rev-vdW-DF2//r2SCAN+rVV10 predicts that the reaction O-H* + Hf(OtBu)4 → O-Hf(OtBu)3* + tBuOH (Hf(OtBu)4 = tetrakis(tert-butoxo)hafnium) at a full inhibitor layer of butylphosphonic acid (bound by BuPO3H2 + OH* → PC4H10O3* + H2O; 3.3 per nm²), less one molecule per cell, on non-crystalline HfO<sub>2</sub> with 6.7 surface OH groups per square nanometer (surface cell area 1.19 nm²) (remark: not checked against measurements; a surface atom is drawn up, over an unknown barrier; one patch of a glass that a learned potential made; the separated products may be too high) has a ΔE<sub>r</sub> for non-interacting reactants going to non-interacting products of 0.41 eV.
r2SCAN+rVV10 gives the reaction Al-N + HCl → Al-Cl + H-N of one molecule with one Al-N bond in amorphous AlN (at one 1.89 Å bond picked as typical, with the attacked Al bonded to 4 N, and the leaving N to 4 Al at angles of 100°, 121° and 122° to the bond, before the molecule comes) (remark: a learned potential made the glass) a net atomic charge on the attacked Al (Bader) of 2.42 e and a q<sub>Bader</sub>(leaving N) of -2.39 e.